Computed values

formula; symmetry; case; method; ΔE_f [eV]
Mo2NbVO10; P4mm; neutral O-site vacancy (v_O) (next to 1 Nb), 28-atom supercell, referenced to the pure elements; DFT (r2SCAN); 5.46